Computed values

non-crystalline In–Ga–Zn oxide with [In]:[Ga]:[Zn] = 3:1:2, O atom (neighbours Zn at 1.95 Å (which has 4 O), Zn at 2.00 Å (4 O), In at 2.14 Å (3 O), In at 2.25 Å (6 O); 3.32 Å from the defect) at an O vacancy (charge +1; the missing O was bonded to 1 In, 1 Ga and 2 Zn; nearest metals In at 1.8 Å, Zn at 2.2 Å, Zn at 2.6 Å, Ga at 3.0 Å and Ga at 3.6 Å)
functional: r2SCAN
remark: a learned potential made the glass; this form is never the stable one in HSE06
s-orbital spin population in the atom's PAW sphere: 0.005 electrons
p-electron spin moment of the atom within its PAW sphere: 0.052 electrons

monoclinic P21/c ZrO2 co-doped with La (6.25%) and Nb (6.25%) on the cation sublattice, fully relaxed Zr28La2Nb2O64 supercell, one special quasi-random structure
functional: r2SCAN+rVV10
mass density: 5.904 g/cm3
effective frequency of the polar phonons: 329 cm^-1